DFT results

According to RPBE ΔSCF on r2SCAN+rVV10 geometries, a surface Mo atom (bonded to 10 Mo, and to C and O of the adsorbate; 0.1 Å above the adsorbate-free surface's top heavy atom) beside intact adsorbed tBuCOOH on bare Mo(110) (coverage 0.89 per nm²) (remark: its lab check passed, but had no case like this) has a core-level Mo 3d5/2 binding energy (from the Fermi level, calibrated to one measured line) of 227.77 eV and a core-level Mo 3d5/2 binding-energy shift (relative to the substrate's own line) of -0.12 eV.